First-principles data

* ordered Hf$_{0.5}$Zr$_{0.5}$O$_{2}$ (space group Cmmm, No. 65), C$_\text{Zr}$ center: HSE06 (remark: the carriers may be the host's own; a charge may not be stable) highest stable charge 4 e
* beta-trisilicon tetranitride (space group P6$_{3}$/m, No. 176), P$_\text{Si}$-H$_\text{i}$, net spin 0 μB at charge +2 and 1 μB at charge +1, in a metastable form at charge +2: HISS (remark: a lower electronic state was found; it has rearranged away from the named sites; one charge is never the lowest (negative U); the pair isn't bound at some charges; one vibration describes it poorly; from an extrapolated curve; such values missed their lab check) Huang Rhys factor (charge +1, from the geometry of charge +2) 42
* TaN(001)/a-Al$_{2}$O$_{3}$/TaN(001) stack with 4.8 excess O nm⁻² and an interstitial N, in the electrode's outer plane at interface 1, 8.0×10¹³ per cm²: r2SCAN (remark: one site in one model) length of the N atom's shortest bond, to Ta 1.88 Å, Bader charge of the N atom -1.47 e
* neutral complex [Ce(HO$_{2}$)$_{3}$(H$_{2}$O)$_{3}$] in water, roughly tricapped trigonal prismatic, doublet, ligand bound by 3 O and 3 OH, protonated at coordinated O ×3; ligand, in any protonation state: peroxide: B3LYP-D4/C-PCM with no outer waters highest harmonic wavenumber 3844 cm-1
* 2H-WSe2 (P63/mmc) with Nb on 4.17% of the W sites (6.7×10²⁰ cm⁻³), bulk layered crystal, periodic array of neutral dopants, at the undoped r2SCAN+rVV10 lattice, no spin-orbit coupling: LAK on r2SCAN+rVV10 geometries (remark: not checked against measurements) shift of the valence band edge on doping (aligned at the host's cores) 0.075 eV, spectral weight kept by the valence band edge 97 %, share of the valence band edge on Nb 4.2 %, shift of the conduction band edge on doping (aligned at the host's cores) 0.033 eV, spectral weight kept by the conduction band edge 98 %, share of the conduction band edge on Nb 0.8 %
* the gas-phase reaction Zn(NHtBu)2 → Zn(NH2)(NHtBu) + Me2C=CH2: CCSD(T)//PBE0-D3(BJ) (remark: not checked against measurements) activation enthalpy at 298 K (one step) 271.6 kJ/mol
* Rh + Re system (two neutral atoms in free space), lowest electronic state found, head-on collision, by centre-of-mass energy: scalar-relativistic Hartree-Fock (remark: not checked against measurements; lacks spin-orbit coupling, which matters here) distance of closest approach (at 3 eV) 2.040 Å, distance of closest approach (at 10 eV) 1.697 Å, distance of closest approach (at 30 eV) 1.428 Å, distance of closest approach (at 100 eV) 1.176 Å
* gas-phase dissociation AlMe2(NH2) → AlMe(NH2) + CH3: CCSD(T)//ωB97X-D3(BJ) (remark: not checked against measurements) bond dissociation energy at 0 K 3.58 eV
* hydroxylated m-HfO$_{2}$($\bar{1}$11) slab with 2.3 singly coordinated and 2.3 bridge-bonded OH groups per nm² of surface, N atom (in C6H18N3Zr; bonded to 2 C and Zr, and to Hf of the surface; one of 2 alike) of the adsorbed product of the step O-H* + Zr(NMe2)4 → O-Zr(NMe2)3* + HNMe2, coverage 0.76 per nm²: PBEsol ΔSCF on r2SCAN+rVV10 geometries (remark: its lab check passed, but had no case like this; the product may have lower forms) core-level N 1s binding energy (from the vacuum level of the adsorbate-free surface, calibrated to one measured line) 403.18 eV
* the gas-phase reaction Ti(N(CH3)2)4 + C6H5OH → Ti(OC6H5)(N(CH3)2)3 + HN(CH3)2, second reactant: a molecular model of a phenolic hydroxyl; surface modeled: an oxidised carbon mask, or a resist: r2SCAN-D4//ωB97X-D3(BJ) (remark: not checked against measurements) reaction enthalpy at 298 K -77.2 kJ/mol
* H/Si(001)-(2×1) with unrebonded SB-type steps, reaction GeH4(g) + H* → GeH3* + H2(g) (exchange with a surface group; the molecule's Ge atom gives one of its own H atoms to the leaving group, and takes the surface's) at a surface Si atom at a step's edge, 4.73 nm² cell: RPBE//r2SCAN+rVV10 (remark: not checked against measurements) adsorption energy before reaction (negative if bound) 0.18 eV, reaction energy (from the separated reactants to the separated products) 0.24 eV, reaction energy (from the separated reactants to the adsorbed products, before desorption) 0.24 eV, desorption energy of the gaseous product -0.01 eV
* clean Si0.75Ge0.25(001)-2×1, gain peak (mostly the Si-H stretch of SiH bonded to Ge and two Si) in the infrared difference spectrum (after less before, reacting groups only, field normal to the surface, 20 cm-1 line width) of the step SiH4(g) → SiH3* + H* (at the two atoms of one dimer (bare Si and bare Si)), 2.4 nm² cell: r2SCAN+rVV10 (remark: not checked against measurements; this method's intensities are noisy on Si and Ge, and weak ones by twofold or more; the product may have lower forms) infrared intensity gained (per cell, as that of one line of the same height) 11 km/mol
* an O vacancy with added 2 F near the interface of amorphous HfO2 on monolayer WSe2, 2.0 Å into the amorphous HfO2 from interface 1: r2SCAN+rVV10 (remark: one site in one model; the defect moves or rebonds away from this site; includes a wider rearrangement of the stack; a lower structure may be missing; not checked against measurements) binding energy (positive if bound) relative to 2 separate atoms of interstitial F 5.5 Å into the amorphous HfO2 (Fermi level at the VBM of monolayer WSe2) 3.72 eV, binding energy (positive if bound) relative to 2 separate atoms of interstitial F 5.5 Å into the amorphous HfO2 (Fermi level at mid-gap of monolayer WSe2) 3.72 eV, binding energy (positive if bound) relative to 2 separate atoms of interstitial F 5.5 Å into the amorphous HfO2 (Fermi level at the CBM of monolayer WSe2) 3.72 eV
* reaction RhCp(CO)2* → RhCp(CO)* + CO* on Al/Rh-terminated RhAl(110): rev-vdW-DF2 (remark: this method missed its lab check) activation barrier from the adsorbed reactant 0.26 eV, energy of the transition state relative to the gas-phase reactant -2.38 eV
* sinoite (disilicon dinitride oxide), C$_\text{N}$-H$_\text{i}$, charge 0, atom: C with 1 H at 1.11 Å and 3 Si at 1.82 to 1.83 Å, part of the defect: PBEsol ΔSCF on r2SCAN geometries (remark: such values missed their lab check) core-level C 1s binding-energy shift (relative to C on N's site at charge -1) 2.71 eV
* wurtzite aluminium nitride, P$_\text{Al}$ center, charge -1, spin 1/2, about Cs symmetry, nucleus: Al with 4 N at 1.87 to 1.90 Å, 5.81 Å from the atom with the most spin, mean of 2 alike: r2SCAN on HSE06 geometries (remark: this charge is never the stable one) quadrupole coupling eQVzz/h of ²⁷Al 1.99 MHz, net spin on the atom (in its Voronoi cell) 0.002 electrons